crystal	space group	theory	result
CaFeSn2O6	P42/nmc	r2SCAN+U	electron effective mass in the ab plane 0.29 m_0; conduction-band effective mass along c 0.33 m_0
PdRuO4	P21/c	DFT-r2SCAN	electron effective mass along [010] 1.9 m_0; electron effective mass at 4° from the c axis 1.9 m_0; electron eff. mass (4° off the (100) normal) 2.1 m_0
C₁₆H₁₃N₃O₄	P1̄	r2SCAN+rVV10	effective electron mass at 2° to the a direction 12 m_0; me* at 16° from b 48 m_0
TiP₄O₁₂	Pbcn	DFT-r2SCAN	conduction-band effective mass along c 12 m_0; a-axis electron effective mass 16 m_0; electron effective mass along [010] 41 m_0